Simulation summary

## tetragonal Ni2B (dinickel boride) [I4/mcm], +2.4% uniaxial strain along [001], other dimensions held
PET-OMAD-S (machine-learned potential) results
lowest optical phonon at the zone centre (negative if imaginary): 127.8 cm⁻¹

## monoclinic CuInSb [P2_1/m]
PBEsol results
lowest optical phonon at the zone centre (negative if imaginary): 51.88 cm⁻¹
electron-phonon coupling constant λ: 0.803
electrons' mean free path at 300 K: 5.468 nm

## WC-type ZrS [P-6m2], -1% biaxial strain in the (10-10) plane
PET-OMAD-S (machine-learned potential) results
lowest optical phonon at the zone centre (negative if imaginary): 331.7 cm⁻¹

## tetragonal Mg2PbSiSb4 [I-4]
r2SCAN results
lowest optical phonon at the zone centre (negative if imaginary): 42.65 cm⁻¹

## tetragonal Rb2SCl4I2 [I4/mmm]
PBEsol results
lowest optical phonon at the zone centre (negative if imaginary): 23.65 cm⁻¹

## RbLi2SbBr6 [R-3], +1.6% biaxial strain in the (0001) plane
PBEsol results
lowest optical phonon at the zone centre (negative if imaginary): 39.36 cm⁻¹

## tetragonal FePt2Cd [P4/mmm]
PET-OMat-S (machine-learned potential) results
lowest optical phonon at the zone centre (negative if imaginary): 76.44 cm⁻¹

## B2 MnPd, +1% biaxial strain in the (110) plane
r2SCAN results
remark: not the ground state
lowest optical phonon at the zone centre (negative if imaginary): 191.3 cm⁻¹

## cubic NbFe4Pd [F-43m]
MACE-MPA-0 (machine-learned potential) results
lowest optical phonon at the zone centre (negative if imaginary): 129.7 cm⁻¹

## LaAuGa2 [R-3m]
PBEsol results
lowest optical phonon at the zone centre (negative if imaginary): 74.65 cm⁻¹
resistivity from phonons at 300 K (in the basal plane): 26.51 μΩ cm
resistivity from phonons at 300 K (along c): 45.40 μΩ cm
electron-phonon coupling constant λ: 0.515
electrons' mean free path at 300 K: 5.351 nm

## cubic SnPtGe [F-43m]
LDA results
lowest optical phonon at the zone centre (negative if imaginary): 140.5 cm⁻¹

## orthorhombic FrRb3I4 [Cmmm]
r2SCAN results
lowest optical phonon at the zone centre (negative if imaginary): 21.29 cm⁻¹
mean electronic relative permittivity: 2.658
long-wavelength refractive index (mean over directions): 1.631